Computed values

In the lab, unstrained O3W (P21/c) shows an electron mass of 0.9 m_e (298 K, approximate value).
Q: What does r²SCAN+rVV10 give for O₃W (space group #129) (+2.25% strain along [001], no Poisson relaxation) (remark: doubtful)?
A: The mean electron effective mass is 0.26 m_e.